Calculated properties

orthorhombic YRuO$_{3}$ (Pnma, No. 62), (010) in-plane biaxial strain of +2.4%
functional: AM05
magnetic moment per atom: 0.16 μB per atom

tetragonal YFe$_{2}$GeSi (I4mm, No. 107), (001) in-plane biaxial strain of -0.75%
functional: HSE06 hybrid DFT
remark: doubtful: the run may have ended in a false, metastable or unconverged electronic or spin state
magnetic moment per atom: 0.50 μB per atom